formula	symmetry	functional	mean Ge–neighbor distance (5 nearest neighbors) [Å]	mean Si–neighbor distance (5 nearest neighbors) [Å]
ordered SrPdMnSi<sub>1.5</sub>Ge<sub>0.5</sub>	C2, monoclinic	PBEsol	2.523	2.464
ordered CaPdRuSi<sub>1.5</sub>Ge<sub>0.5</sub>	C2, monoclinic	r2SCAN	2.492	2.428